{"formula": "amorphous SiO₂ slab bearing 4.1 OH per square nanometer of surface", "case": "band of the symmetric C-H stretch of CH3 bonded to O (3 modes per cell) at the reacting site before the step O-H* + O-Hf(OMe)3* → (O)2Hf(OMe)2* + MeOH (earlier: Hf(OMe)4 monomer binds at O-H and loses OMe as MeOH), 1.5 nm² surface cell", "xc": "r2SCAN+rVV10", "remark": "one small patch, and a learned potential made the glass", "⟨d⟩ of the stretching bonds [Å]": 1.096, "Cartesian force constant of the bonded pair projected onto the bond axis [eV/Å²]": 28.9}